DFT results

Calculations on cubic pyrochlore calcium pyroniobate with HSE06 yield a theoretical band-gap energy of 3.05 eV. Measurements on Ca2Nb2O7 (phase not stated) find a band gap of 4.3 eV (powder).

Calculations on CaAl2Se2S2 (Fddd) with HSE06 yield a theoretical band-gap energy of 4.09 eV.

Calculations on NaScGe2O6 pyroxene with HSE06 yield a theoretical band-gap energy of 5.63 eV.

With HSE06, we obtain for BaGa2B2O7 (Cmcm) a theoretical band-gap energy of 6.04 eV.

With evGW0, we obtain for aurous cyanide (AuCN) (P6mm) a theoretical band-gap energy of 2.33 eV.

With DD-RSH-CAM with spin-orbit coupling, we obtain for Sr2CaP2 (Cmc21) a theoretical band-gap energy of 2.43 eV.

Calculations on AcGaO3 (Pm-3m) with HSE06 yield a theoretical band-gap energy of 5.03 eV.

With HSE06 with spin-orbit coupling, we obtain for Sb3AsS6 (Pmc21) a theoretical band-gap energy of 1.42 eV.